1. CoNi2Al4 (R-3m): r2SCAN formation energy -0.61 eV/atom
2. Ni5S7O (Cm): HSE06 (remark: doubtful: it includes the strain energy of another functional's geometry) formation energy -0.27 eV/atom
3. SnS2 (R-3m), Ca substituting for Sn (site 2 of 2), 1 in 12: MS0 (remark: doubtful: it includes the strain energy of another functional's geometry) substitution energy -0.14 eV
4. IrGa2 (P-62m), neutral Ga vacancy (13-fold site), 27-atom cell: r2SCAN mean outward shift of the defect site's first shell of neighbours -0.043 Å, largest shift of a host atom 0.225 Å
5. ScZnCrO4 (Imma), S substituting for O (next to 2 Cr, 1 Sc and 1 Zn), 1 in 16: HSE06 calculated widest gap near the Fermi level 4.001 eV, calculated gap between filled and empty levels 4.001 eV, net spin moment of the cell 0.000 μB, largest spin moment on one atom 2.564 μB
6. (110) HfMnAu4 surface (P4/mmm), 9.8 Å thin film: PBEsol+DMFT calculated band gap 0.00 eV
7. MgCdZn2Se4 (Cm): HSE06 lattice constant a 7.180 Å, lattice constant b 4.145 Å, lattice constant c 13.83 Å, density 4.779 g/cm³, mean distance to the nearest neighbour 2.505 Å, mean distance from Se to its 4 nearest neighbours 2.545 Å
8. Pb3Sn2Se5 (R-3m), (11-20) surface, 8.5 Å film: HSE06 ionization potential 4.74 eV
9. K2NaGaI4 (P2/m), Se substituting for I (next to 2 Ga, 3 K and 1 Na), 25% Se: ωB97X (remark: doubtful) net spin moment of the cell 0.333 μB, largest spin moment on one atom 0.122 μB
10. NiPd3Cu2Sn2 (Pmmm): MS1 (remark: doubtful: it includes the strain energy of another functional's geometry) formation energy -0.31 eV/atom
11. ordered Si0.75Ge0.25S (C2): rev-vdW-DF2 (remark: doubtful: the cell and its end members may not have kept one structure) energy of mixing from SiS and GeS in the Imma structure 3.070 meV/atom
12. C15 NbCr2 (Fd-3m), Si atom occupying a Cr lattice site, on 1 of 16 sublattice sites: r2SCAN+rVV10 substitution energy -2.16 eV
13. Sr2CdO3 (Imm2), neutral Cd self-interstitial, supercell size: 30 atoms: OFR2 calculated widest gap near the Fermi level 0.845 eV, calculated gap between filled and empty levels 0.845 eV
14. BaTeS3 (Pnma), (001) surface, 22.0 Å film: PBEsol ionization potential 4.80 eV
15. CaSn2Br6 (C2/m), Ga atom occupying a Sn lattice site, on 1 of 6 sublattice sites: HSE06 calculated widest gap near the Fermi level 1.923 eV, calculated gap between filled and empty levels 0.000 eV
16. Y2SiGe2 (C2/m): RPA@r2SCAN energy of mixing from Y2Ge3 and Y2Si3 in the Immm structure 15.95 meV/atom
17. (110) ScTi4Ir5 surface (P4/mmm), 8.3 Å thin film: r2SCAN work function 4.35 eV
18. Hf3Si2 (P4/mbm), Ge atom occupying a Si lattice site, on 1 of 12 sublattice sites: r2SCAN density of states within about 0.4 eV of the Fermi level 0.616 states/eV per atom
19. ScHfZn2 (P4/mmm), (110) surface, 4.6 Å film: PBEsol surface energy 1.72 J/m2
20. SrVZnF6 (P312), neutral vanadium self-interstitial, 27-atom cell, chemical potentials of the pure elements: PBEsol formation energy 2.97 eV
21. CsVS3 (P-1): HSE06 largest spin moment on one atom 1.044 μB
22. scheelite LiYF4: HSE06@PBE calculated band gap 10.34 eV [measured: optical gap 10.7 eV (single crystal, reflection spectra)]
23. CaVCrB6 (Imm2): r2SCAN mean distance from V to its 10 nearest neighbours 2.207 Å
24. TaNbSn (I4mm), (100) surface, 8.8 Å film: HISS+SOC work function 3.93 eV